First-principles data

Compound, System, Theory, Total magnetic moment per atom [μB/atom]
SnNiO2Cl2, "two-dimensional crystal, +1.5% uniaxial strain along a shortest lattice vector, other dimensions held", rSCAN, 0.33